DFT results

Calculations on MgScIrCu [F4̄3m] with DFT (r2SCAN) yield a compression modulus of 125 GPa.
With BEEF-vdW, we obtain for K2CdSiS4 [I-42m] a compression modulus of 25 GPa.